Computed values

## CaOCl, sheet
DFT (PBEsol) results
conduction band minimum below the vacuum level: 4.33 eV

## ZrSe2 in C2/m
r2SCAN meta-GGA results
Debye temperature from elastic constants: 272.6 K

## (010) TaSr$_{2}$RbO$_{5}$ surface in Immm, 6.2 Å thick film
DFT (PBEsol) results
surface formation energy: 0.85 J/m²

## Ni2In2Bi in P3m1, (11-20) surface, 8.8 Å film
HSE06 hybrid DFT results
computed band gap: 0.00 eV